Simulation summary

SrHe2TiF6 (Fm-3m, #225) (on the lattice of CaHe2TiF6) was studied in r2SCAN+D3(BJ), where its static k value equals 5.9.

Within r2SCAN+D3(BJ), TiSnPtS6 (R3, #146) (at 8 GPa) (remark: without LO-TO splitting) is found to have a maximum zone-center phonon frequency (no LO-TO splitting) of 360 cm^-1.

Within r²SCAN, Rb4HCl3 (Cmmm, #65) (at 8 GPa) is found to have a mean atomic volume of 26.1 Å^3/atom.

CaZn2GeSi (I-4m2, #119) was studied in r²SCAN, where its electronic DOS in a window of about ±0.2 eV centered on the Fermi energy equals 0.165 states/eV per atom, its ħω_p (directional average) equals 5.503 eV, its bare in-plane plasma frequency ω_p,ab equals 6.617 eV, its free-carrier plasma energy in the c direction equals 1.807 eV, its orientation-averaged ρλ product equals 17.89 10⁻¹⁶ Ω m² and its resistivity–mean free path product in the basal plane equals 12.47 10⁻¹⁶ Ω m².